Calculated properties

Calculations on an O atom (bonded to 1 In, 1 Ga and 1 Zn; 3.76 Å from the defect) at interstitial H (charge +1; as a hydroxyl; nearest metals Ga at 2.4 Å, Ga at 2.6 Å, In at 2.8 Å, In at 3.1 Å and Zn at 3.3 Å) in low-density amorphous InGaZnO4 (5.24 g/cm³) with DFT-r2SCAN (remark: such values missed their lab check; a learned potential made the glass; includes a lasting rearrangement of the glass) yield an oxygen-17 quadrupolar coupling C_Q of 5.54 MHz and a quadrupolar asymmetry of 0.46.